Formula & Space group & Theory & Result \\
\hline
MnNiGa & I4mm & r2SCAN & E(lowest collinear) − E(spin spiral) 0.0 meV per magnetic atom; spin-spiral twist rate q 0 ° per nm; canting angle from collinear alignment of the spin spiral's closest spins that rotate relative to each other 0.00 °; fraction of the spin-twist energy cost canceled by competing exchange interactions 25 % \\
monoclinic FeAl$_{2}$Si$_{2}$ & C2/m, #12 & r2SCAN & E(lowest collinear) − E(spin spiral) 0.0 meV per magnetic atom; fraction of the spin-twist energy cost canceled by competing exchange interactions 10 %; canting angle from collinear alignment of the spin spiral's closest spins that rotate relative to each other 0.00 °; spin-spiral twist rate q 0 ° per nm \\
orthorhombic MnCo$_{3}$NiAl$_{4}$ & Cmmm, #65 & r2SCAN & E(lowest collinear) − E(spin spiral) 0.0 meV per magnetic atom; spin-spiral twist rate q 0 ° per nm; canting angle from collinear alignment of the spin spiral's closest spins that rotate relative to each other 0.00 ° \\
monoclinic Y$_{4}$MnCoSi$_{4}$ & P2$_{1}$/m, #11 & r2SCAN & E(lowest collinear) − E(spin spiral) 0.0 meV per magnetic atom; spin-spiral twist rate q 0 ° per nm; canting angle from collinear alignment of the spin spiral's closest spins that rotate relative to each other 0.00 ° \\